{"formula": "amorphous SiO2 with 4.1 OH per nm²", "case": "reaction O-[C4H12NSi]* + MoOCl4 → O-MoCl4(O[C4H12NSi])* at a full inhibitor layer of bis(dimethylamino)dimethylsilane (bound by SiMe2(NMe2)2 + H* → SiC4H12N* + C2H7N; 2.1 per nm²), less one molecule per cell,, 1.45 nm² cell, gas at 10 Pa", "xc": "transition-state theory on HSE06-D3(BJ)//r2SCAN+rVV10", "remark": "not checked against measurements; its electronic state is in doubt; one patch of a glass that a learned potential made; the adsorbed precursor is ionized, so this holds only at about one per cell; the product can fall back, so it assumes a further step that takes 1 s; the reference layer relaxed to a lower form; the slab has a lower form; with estimated vibrations", "log10 of net reaction events per site per second at 250 °C, disregarding competing reactions": -17.9, "log10 of net reaction events per site per second at 400 °C, disregarding competing reactions": -15.0, "log10 of net reaction events per site per second at 550 °C, disregarding competing reactions": -14.6}